Simulation summary

N vacancy near the SiO2/polar-Al0.25Ga0.75N interfaces, 3.9 Å into the Al0.25Ga0.75N from interface 1, the metal face, (0001), of Al0.25Ga0.75N against SiO2, at a site bonded to 2 Al + 2 Ga; HISS (remark: one site in one model; a metastable level in HSE06; includes a wider rearrangement of the stack; the same calculation in HSE06 missed its lab check); thermodynamic charge transition level ε(+2/+1) referenced to the Al0.25Ga0.75N valence band maximum: 0.97 eV
•N≡Al3 dangling bond with an added F, near the interface of Al2O3 on Al0.25Ga0.75N(0001), N-face Al0.25Ga0.75N(000-1)/Al2O3, interface no. 2, 1.3 Å on the Al0.25Ga0.75N side; HSE06 (remark: one site in one model; a lower structure may be missing; the passivant doesn't stay bonded at the defect; the defect moves or rebonds away from this site; this method missed its lab check); thermodynamic charge transition level ε(0/-1) referenced to the Al0.25Ga0.75N valence band maximum: 1.45 eV; thermodynamic charge transition level ε(-1/-2) referenced to the Al0.25Ga0.75N valence band maximum: 1.97 eV
substitutional Se on the site of a threefold N with two Si and one Al neighbours, near the Si3N4/polar Al0.25Ga0.75N interface, d = 1.1 Å into a-Si3N4 from the metal-polar (0001) Al0.25Ga0.75N interface (#1); HSE06 (remark: one site in one model; a metastable level; the glass itself may hold the carrier; the carrier is trapped on other atoms nearby; this method missed its lab check); thermodynamic charge transition level ε(+1/0) referenced to the Al0.25Ga0.75N valence band maximum: 0.96 eV